{"compound": "GeSi5", "space_group": "P3m1", "method": "PBEsol", "lowest zone-center optical phonon frequency (negative if imaginary) [cm⁻¹]": 83.85}